When the band of the O-H stretch of hydrogen-bonded OH bonded to Si (one mode per cell) at the reacting site before the step O-Ru(C5H5)* + HCOOH → O-Ru(O2CH)* + CpH (earlier: RuCp2 binds at O-H and loses Cp as CpH) on α-cristobalite SiO$_2$(101) with a single-silanol density of 4.9 nm⁻² (A$_{cell}$ = 1.6 nm²) is calculated with r²SCAN+rVV10 (remark: such values missed their lab check in r2SCAN+rVV10), the harmonic wavenumber is 3530 cm-1 and the harmonic wavenumber with D in place of H is 2574 cm-1.
When the complex formed by a C antisite on the Si site and O replacing C in 4H-SiC (P6$_3$mc) (4H polytype, charge +1, Cs symmetry, local vibrational mode: the 2nd highest of 3, mostly of atoms other than the defect's C and O, in a phonon gap) is calculated with r²SCAN (remark: its lab check passed, but had no case like this), the harmonic wavenumber is 705 cm-1.